{"compound": "Si(110) covered by a monolayer of hydrogen (one atom bound to each uppermost Si)", "system": "reaction Si-H* + SiCl4 → Si-Cl* + SiHCl3, 1.25 nm² cell", "method": "r2SCAN+rVV10", "remark": "this method missed its lab check on barriers", "activation barrier (from the adsorbed state) [eV]": 1.95, "transition-state energy (relative to the separated reactants) [eV]": 1.66}
{"compound": "OH-terminated amorphous Al2O3 (7.2 OH nm⁻²)", "system": "reaction OH* + Hthd → thd* + H2O (Hthd = 2,2,6,6-tetramethyl-3,5-heptanedione (enol)), 2.22 nm² cell", "method": "optB88-vdW//r2SCAN+rVV10", "remark": "r2SCAN+rVV10 missed its lab check on barriers; one patch of a glass that a learned potential made; the slab has a lower form", "activation barrier (from the adsorbed state) [eV]": 0.56, "transition-state energy (relative to the separated reactants) [eV]": -1.07}